| crystal | space group | theory | p-type doping limit above the valence-band top [eV] | n-type doping limit below the conduction-band bottom [eV] | lower doping limit [eV] |
|---|---|---|---|---|---|
| CsMg4Ga5Te12 | P1 | the study of doping limits (r2SCAN, against HSE06's band edges) | 1.06 | 0.67 | 0.67 |